First-principles data

formula & symmetry & theory & remark & bulk modulus [GPa] \\
\hline
HfV2B6 & P6/mmm & HSE06 & - & 286 \\
SnCu6Sb & Fm-3m, cubic & PET-OMat-S (machine-learned potential) & - & 107 \\
RhPt3Mo4 & Cmm2, orthorhombic & PBEsol & - & 305 \\
CrFePt2Pd2Cu2 & C222 & PBEsol & not the ground state & 206 \\
Pd2Ta5 & I4/mmm, tetragonal & HSE06 & - & 209 \\
Ga2RhIn3 & Immm, orthorhombic & HSEsol & - & 78 \\
Sr3GaO & Pm-3m & PBEsol & - & 43 \\
Rh2Hf2AsP & P-4m2, tetragonal & PBEsol & - & 173 \\